Relaxed structures from a DFT study of H2O adsorbed on Mo(321) precovered with 1.8 acac per nm²

They can include metastable forms and reference structures, such as a clean host or a free molecule. Learned potentials proposed many of the starting structures, and made any amorphous part.

A slab (C15H23Mo99O7), relaxed in rev-vdW-DF2 with the first 45 atoms held:
144
Lattice="13.6343 0 0 -5.9991 12.2436 0 0 0 27.5" pbc="T T F"
Mo 0 0 6
Mo 2.363 1.36 6
Mo 4.727 2.721 6
Mo 7.09 4.081 6
Mo 9.453 5.442 6
Mo -1.818 6.802 6
Mo 0.545 8.162 6
Mo 2.909 9.523 6
Mo 5.272 10.883 6
Mo 9.271 0.291 6.841
Mo 11.635 1.652 6.841
Mo 0.364 3.012 6.841
Mo 2.727 4.373 6.841
Mo 5.09 5.733 6.841
Mo 7.453 7.093 6.841
Mo -3.818 8.454 6.841
Mo -1.454 9.814 6.841
Mo 0.909 11.175 6.841
Mo 4.908 0.583 7.683
Mo 7.272 1.943 7.683
Mo 9.635 3.304 7.683
Mo -1.636 4.664 7.683
Mo 0.727 6.025 7.683
Mo 3.09 7.385 7.683
Mo 5.454 8.745 7.683
Mo 7.817 10.106 7.683
Mo -3.454 11.466 7.683
Mo 0.545 0.875 8.525
Mo 2.909 2.235 8.525
Mo 5.272 3.595 8.525
Mo 7.635 4.956 8.525
Mo 9.998 6.316 8.525
Mo -1.272 7.677 8.525
Mo 1.091 9.037 8.525
Mo 3.454 10.397 8.525
Mo 5.817 11.758 8.525
Mo 9.817 1.166 9.366
Mo 12.18 2.526 9.366
Mo 0.909 3.887 9.366
Mo 3.272 5.247 9.366
Mo 5.636 6.608 9.366
Mo 7.999 7.968 9.366
Mo -3.272 9.328 9.366
Mo -0.909 10.689 9.366
Mo 1.454 12.049 9.366
Mo 3.086 0.11 10.22
Mo 5.456 1.477 10.22
Mo 7.825 2.836 10.223
Mo 10.175 4.195 10.21
Mo -1.09 5.553 10.211
Mo 1.277 6.915 10.216
Mo 3.63 8.286 10.226
Mo 6.002 9.635 10.215
Mo -5.272 11.002 10.217
Mo 1.12 1.778 11.039
Mo 3.466 3.12 11.024
Mo -3.08 7.209 11.028
Mo 1.653 9.934 11.033
Mo 12.379 0.414 11.071
Mo 5.843 4.501 11.072
Mo 8.214 5.853 11.051
Mo -0.704 8.575 11.077
Mo 4.007 11.307 11.079
Mo -0.36 11.563 11.85
Mo 8 0.703 11.931
Mo 10.371 2.075 11.905
Mo -0.911 3.408 11.852
Mo 1.466 4.778 11.912
Mo 3.823 6.139 11.919
Mo 6.193 7.495 11.856
Mo 8.545 8.866 11.921
Mo -2.728 10.223 11.915
Mo 5.986 2.376 12.75
Mo 3.695 0.963 12.753
Mo 8.388 3.724 12.789
Mo 10.768 5.048 12.765
Mo -0.564 6.418 12.77
Mo 1.842 7.809 12.773
Mo 4.238 9.121 12.756
Mo 6.529 10.51 12.765
Mo -4.705 11.916 12.775
Mo 12.841 1.32 13.462
Mo 6.353 5.385 13.457
Mo -2.55 8.026 13.549
Mo -0.187 9.441 13.465
Mo 1.63 2.696 13.561
Mo 4.015 3.923 13.551
Mo 8.718 6.777 13.587
Mo 2.163 10.78 13.552
Mo 4.551 12.201 13.571
Mo 8.526 1.533 14.242
Mo 1.906 5.763 14.247
Mo 6.125 0.093 14.348
Mo 11.004 2.982 14.318
Mo -0.364 4.24 14.346
Mo 4.433 6.91 14.271
Mo 6.741 8.314 14.348
Mo -4.638 9.866 14.255
Mo -2.136 11.004 14.278
O 9.751 0.151 15.554
C 2.866 3.341 15.594
C 9.971 7.461 15.599
C 3.885 4.399 15.744
C -2.651 8.53 15.743
C 3.095 11.143 15.668
C 1.39 3.464 15.816
O 3.439 5.74 15.758
C 8.497 7.584 15.841
O -3.114 9.866 15.786
O 7.156 1.3 15.862
O 0.868 4.784 15.912
O 7.967 8.9 15.909
H 3.242 2.377 15.958
H 10.355 6.502 15.969
H 4.936 10.048 15.965
C 1.692 11.179 16.056
C 6.871 0.059 16.399
H 10.26 1.492 16.442
H 3.461 9.144 16.404
C 3.937 10.136 16.421
O 10.524 2.466 16.477
H 5.448 3.129 16.53
H 5.839 4.86 16.525
H -0.679 8.984 16.503
H 1.329 10.232 16.468
H -1.102 7.257 16.561
H 1.125 1.508 16.699
C 5.031 4.133 16.689
C -1.5 8.273 16.691
H 8.226 5.66 16.79
H -0.267 2.596 16.915
C 0.833 2.55 16.892
H 9.771 2.943 16.872
C 7.974 6.716 16.969
H 6.879 6.798 17.047
H 5.085 0.738 17.405
H 4.056 10.453 17.475
C 5.929 0.053 17.57
H 4.688 4.224 17.738
H -1.836 8.399 17.738
H -0.467 11.288 17.745
H 1.215 2.854 17.884
H 8.414 7.034 17.932
H 6.455 0.38 18.486

A slab (C15H23Mo99O7), relaxed in rev-vdW-DF2 with the first 45 atoms held:
144
Lattice="13.6343 0 0 -5.9991 12.2436 0 0 0 27.5" pbc="T T F"
Mo 0 0 6
Mo 2.363 1.36 6
Mo 4.727 2.721 6
Mo 7.09 4.081 6
Mo 9.453 5.442 6
Mo -1.818 6.802 6
Mo 0.545 8.162 6
Mo 2.909 9.523 6
Mo 5.272 10.883 6
Mo 9.271 0.291 6.841
Mo 11.635 1.652 6.841
Mo 0.364 3.012 6.841
Mo 2.727 4.373 6.841
Mo 5.09 5.733 6.841
Mo 7.453 7.093 6.841
Mo -3.818 8.454 6.841
Mo -1.454 9.814 6.841
Mo 0.909 11.175 6.841
Mo 4.908 0.583 7.683
Mo 7.272 1.943 7.683
Mo 9.635 3.304 7.683
Mo -1.636 4.664 7.683
Mo 0.727 6.025 7.683
Mo 3.09 7.385 7.683
Mo 5.454 8.745 7.683
Mo 7.817 10.106 7.683
Mo -3.454 11.466 7.683
Mo 0.545 0.875 8.525
Mo 2.909 2.235 8.525
Mo 5.272 3.595 8.525
Mo 7.635 4.956 8.525
Mo 9.998 6.316 8.525
Mo -1.272 7.677 8.525
Mo 1.091 9.037 8.525
Mo 3.454 10.397 8.525
Mo 5.817 11.758 8.525
Mo 9.817 1.166 9.366
Mo 12.18 2.526 9.366
Mo 0.909 3.887 9.366
Mo 3.272 5.247 9.366
Mo 5.636 6.608 9.366
Mo 7.999 7.968 9.366
Mo -3.272 9.328 9.366
Mo -0.909 10.689 9.366
Mo 1.454 12.049 9.366
Mo 3.093 0.109 10.213
Mo 5.459 1.475 10.213
Mo 7.811 2.835 10.224
Mo 10.182 4.193 10.218
Mo -1.092 5.553 10.221
Mo 1.265 6.912 10.221
Mo 3.637 8.27 10.214
Mo 6.001 9.634 10.212
Mo -5.281 10.993 10.221
Mo 12.385 0.415 11.038
Mo 1.097 1.765 11.021
Mo 5.843 4.5 11.046
Mo 8.191 5.848 11.039
Mo -0.704 8.581 11.038
Mo 1.641 9.925 11.029
Mo 3.477 3.134 11.068
Mo -3.075 7.215 11.069
Mo 4.021 11.297 11.072
Mo -2.723 10.215 11.846
Mo 8.003 0.704 11.919
Mo 10.371 2.054 11.857
Mo -0.906 3.419 11.915
Mo 1.448 4.773 11.927
Mo 3.817 6.127 11.855
Mo 6.185 7.501 11.921
Mo 8.539 8.858 11.925
Mo -0.355 11.585 11.917
Mo 3.621 0.983 12.758
Mo 6.025 2.392 12.778
Mo 8.416 3.684 12.764
Mo 10.709 5.06 12.795
Mo -0.519 6.473 12.751
Mo 1.863 7.758 12.755
Mo 4.149 9.146 12.763
Mo 6.56 10.555 12.769
Mo -4.676 11.837 12.751
Mo -2.567 8.123 13.438
Mo 1.64 2.563 13.542
Mo 3.983 4.017 13.456
Mo 4.52 12.176 13.461
Mo 12.912 1.345 13.564
Mo 6.351 5.423 13.585
Mo 8.741 6.657 13.594
Mo -0.2 9.492 13.581
Mo 2.18 10.732 13.553
Mo 6.091 0.338 14.245
Mo 6.609 8.511 14.241
Mo 8.615 1.483 14.278
Mo 10.917 2.868 14.348
Mo -0.442 4.404 14.311
Mo 2.066 5.54 14.28
Mo 4.357 6.937 14.348
Mo -4.487 9.648 14.274
Mo -2.173 11.021 14.343
H -1.825 6.314 15.514
C 0.561 1.903 15.591
C 7.545 6.106 15.586
C 1.026 10.159 15.59
C 1.576 2.962 15.746
C 2.06 11.206 15.745
O 7.625 0.307 15.763
C -0.911 1.992 15.825
O 1.137 4.299 15.782
C 6.07 6.245 15.839
C 8.559 7.174 15.789
O 8.113 8.515 15.762
C -0.445 10.314 15.838
H 0.954 0.932 15.916
O -1.45 3.3 15.941
O 5.56 7.569 15.903
O -0.953 11.642 15.897
H 7.915 5.152 15.982
O -1.039 5.921 15.969
H 1.386 9.194 15.966
H 3.58 3.366 16.448
H 3.11 1.653 16.523
H 4.045 11.575 16.521
H -1.38 5.298 16.647
H 3.534 9.876 16.593
H 12.475 0.028 16.699
C 2.746 2.681 16.658
C 3.188 10.914 16.705
H 5.823 4.337 16.826
H -3.218 7.615 16.815
H -0.719 8.409 16.827
C 12.202 1.072 16.909
H 9.904 5.894 16.887
C 9.556 6.937 16.898
H 11.106 1.141 16.973
C 5.549 5.391 16.978
H 4.453 5.459 17.047
C -0.981 9.466 16.974
H -2.076 9.552 17.034
H 2.442 2.817 17.714
H 2.846 11.068 17.746
H 12.623 1.361 17.89
H 5.977 5.738 17.937
H 9.069 7.125 17.874
H -0.557 9.812 17.934

A slab (C15H23Mo99O7), relaxed in rev-vdW-DF2 with the first 45 atoms held:
144
Lattice="13.6343 0 0 -5.9991 12.2436 0 0 0 27.5" pbc="T T F"
Mo 0 0 6
Mo 2.363 1.36 6
Mo 4.727 2.721 6
Mo 7.09 4.081 6
Mo 9.453 5.442 6
Mo -1.818 6.802 6
Mo 0.545 8.162 6
Mo 2.909 9.523 6
Mo 5.272 10.883 6
Mo 9.271 0.291 6.841
Mo 11.635 1.652 6.841
Mo 0.364 3.012 6.841
Mo 2.727 4.373 6.841
Mo 5.09 5.733 6.841
Mo 7.453 7.093 6.841
Mo -3.818 8.454 6.841
Mo -1.454 9.814 6.841
Mo 0.909 11.175 6.841
Mo 4.908 0.583 7.683
Mo 7.272 1.943 7.683
Mo 9.635 3.304 7.683
Mo -1.636 4.664 7.683
Mo 0.727 6.025 7.683
Mo 3.09 7.385 7.683
Mo 5.454 8.745 7.683
Mo 7.817 10.106 7.683
Mo -3.454 11.466 7.683
Mo 0.545 0.875 8.525
Mo 2.909 2.235 8.525
Mo 5.272 3.595 8.525
Mo 7.635 4.956 8.525
Mo 9.998 6.316 8.525
Mo -1.272 7.677 8.525
Mo 1.091 9.037 8.525
Mo 3.454 10.397 8.525
Mo 5.817 11.758 8.525
Mo 9.817 1.166 9.366
Mo 12.18 2.526 9.366
Mo 0.909 3.887 9.366
Mo 3.272 5.247 9.366
Mo 5.636 6.608 9.366
Mo 7.999 7.968 9.366
Mo -3.272 9.328 9.366
Mo -0.909 10.689 9.366
Mo 1.454 12.049 9.366
Mo 3.084 0.12 10.217
Mo 5.454 1.481 10.212
Mo 7.824 2.83 10.218
Mo 10.179 4.191 10.219
Mo -1.098 5.561 10.225
Mo 1.269 6.911 10.224
Mo 3.632 8.278 10.22
Mo 6.004 9.621 10.216
Mo -5.275 11.002 10.214
Mo 12.377 0.393 11.026
Mo 8.218 5.851 11.046
Mo -3.075 7.202 11.027
Mo 4.023 11.291 11.041
Mo 1.096 1.786 11.075
Mo 3.474 3.156 11.072
Mo 5.845 4.502 11.069
Mo -0.715 8.593 11.079
Mo 1.659 9.941 11.071
Mo 8.007 0.681 11.861
Mo 10.365 2.049 11.916
Mo -0.922 3.402 11.888
Mo 1.432 4.777 11.884
Mo 3.808 6.156 11.913
Mo 6.187 7.48 11.853
Mo 8.552 8.85 11.912
Mo -2.732 10.224 11.9
Mo -0.36 11.612 11.904
Mo 3.643 0.979 12.738
Mo 6.552 10.469 12.745
Mo 6.035 2.336 12.775
Mo 8.373 3.705 12.77
Mo 10.771 5.057 12.768
Mo -0.524 6.402 12.79
Mo 1.816 7.757 12.765
Mo 4.22 9.15 12.777
Mo -4.721 11.88 12.794
Mo 12.898 1.237 13.543
Mo 1.636 2.659 13.472
Mo 3.945 3.986 13.47
Mo 6.303 5.354 13.457
Mo -2.545 8.047 13.539
Mo -0.196 9.442 13.476
Mo 2.113 10.794 13.464
Mo 8.718 6.766 13.57
Mo 4.522 12.199 13.561
Mo 6.225 0.248 14.252
Mo 8.524 1.529 14.332
Mo 10.851 3.027 14.283
Mo 4.433 7.028 14.268
Mo 6.721 8.318 14.341
Mo -4.598 9.835 14.285
Mo -2.191 10.97 14.289
Mo -0.318 4.179 14.367
Mo 1.976 5.64 14.378
C 11.788 0.576 15.597
H 4.119 1.296 15.594
C -3.637 7.44 15.611
C 10.315 0.679 15.803
C 12.786 1.651 15.754
O -1.336 2.976 15.844
C 8.517 7.52 15.811
C -2.648 8.526 15.76
O 4.59 0.475 15.916
O 9.775 1.996 15.902
O 3.13 6.591 15.897
O 7.959 8.832 15.917
O -3.127 9.85 15.857
H 6.179 11.853 15.936
O 0.724 5.215 15.988
H 10.395 6.481 15.961
H -1.014 7.289 16.429
H 0.735 0.386 16.505
H 1.115 2.126 16.538
H -0.686 9.03 16.523
C 0.312 1.384 16.689
H 8.343 5.561 16.705
C -1.464 8.262 16.664
H 4.1 10.97 16.689
H 6.878 6.553 16.845
H 4.668 0.49 16.893
C 7.978 6.584 16.875
H 2.664 12.006 16.864
C 3.765 12.001 16.874
C 2.87 6.852 17.162
C 0.748 5.52 17.269
H 3.913 8.704 17.27
H -1.342 5.188 17.601
H -0.025 1.438 17.743
H -1.779 8.271 17.726
C 1.756 6.321 17.816
H 4.854 7.315 17.822
C 3.844 7.758 17.835
H 10.112 0.077 17.874
H 8.296 6.92 17.88
C -0.377 4.985 18.092
H -0.309 3.889 18.174
H 1.655 6.566 18.872
H 3.556 7.971 18.872
H -0.376 5.423 19.098
